At the r²SCAN level, Al4 As1 N2 P1 in Cm shows a mean Al NN distance of 1.988 Å. According to r²SCAN, Al5 As3 N1 P1 in Cm has a mean Al NN distance of 2.133 Å. According to r²SCAN, Al3 B1 N1 P3 in Cm has a mean Al NN distance of 2.080 Å. At the r²SCAN level, Al1 B1 In2 N1 P3 in Cm shows a mean Al NN distance of 1.899 Å and a mean In NN distance of 2.394 Å.